First-principles data

crystal	space group	system	functional	remark	ΔEf [eV per atom]
CuLuCaS3	No. 63	-	PBEsol	-	-1.68
Au2MnCa	No. 225	-	TM	-	-0.21
barium platinate (BaPtO3)	No. 194	-	HSE06	-	-1.54
GaMnInCl6	No. 149	FM	HSE06	doubtful: it includes the strain energy of another functional's geometry	-1.23
Bi2Tl2Ca	No. 194	-	r2SCAN	-	-0.27
AgV5C2	No. 71	-	PBEsol	-	-0.26
RhCdF6	No. 163	-	GAM	doubtful: it includes the strain energy of another functional's geometry	-1.84
Zr2Sc2Se3S3	No. 6	-	BEEF-vdW	-	-1.62